{"formula": "isolated neutral Rh–Ag atom pair", "case": "lowest-lying state found, measured from the free-atom dissociation limit", "xc": "scalar-relativistic LDA", "remark": "not checked against measurements", "E_int at R = 0.35 Å [eV]": 8340.9, "E_int at R = 0.4 Å [eV]": 5711.9, "E_int at R = 0.45 Å [eV]": 4080.5, "E_int at R = 0.5 Å [eV]": 3014.7, "E_int at R = 0.6 Å [eV]": 1717.5, "E_int at R = 0.7 Å [eV]": 984.9}